Calculated properties

Within HSE06-D3(BJ)//r²SCAN+rVV10, the reaction Al-O-H* + Hf(NMe2)4 → Al-O-Hf(NMe2)3* + HNMe2 (next cycle's ligand exchange; following O-H* + AlMe3 → O-AlMe2* + CH4 and then O-AlMe2* + H2O → O-AlMe(OH)* + CH4 and then O-AlMe(OH)* + H2O → O-Al(OH)2* + CH4; the grafted Al is bonded to one O and one OH of the surface) on α-cristobalite SiO2(101) with 4.9 single silanols per nm² (1.63 nm² cell) (remark: r2SCAN+rVV10 missed its lab check on barriers; a barrierless path may exist; a higher saddle may lie on the way; a lower path may exist; other bonds change too) is found to have a transition-state energy relative to the adsorbed state of 0.70 eV, an apparent activation energy (TS relative to the separated reactants) of -1.44 eV, an energy barrier of the reverse surface reaction, from adsorbed products of 0.82 eV and an energetic span of the reaction path, desorption included (largest rise from any state to a later one) of 1.54 eV. Within HSE06-D3(BJ)//r²SCAN+rVV10, the reaction GeH4(g) → GeH3* + H* (dissociative adsorption) at two neighbouring rebonded atoms at a step's foot (bare Si and bare Si) on otherwise H-passivated Si(001)-2×1 surface with rebonded SB steps (4.73 nm² surface cell) (remark: r2SCAN+rVV10 missed its lab check on barriers) is found to have a transition-state energy relative to the adsorbed state of 0.04 eV, an apparent activation energy (TS relative to the separated reactants) of -0.24 eV and an overall reaction barrier, maximum energy rise from any state to a subsequent state of 0.04 eV.